GaCuSrSi2 (#119) | DFT (r2SCAN) | crystal density 4.99 g/cm3
Rh3Ca5 (#193) | DFT (r2SCAN) | crystal density 4.42 g/cm3